- FrK2F3 (#164): SG4 static dielectric constant κ 8.6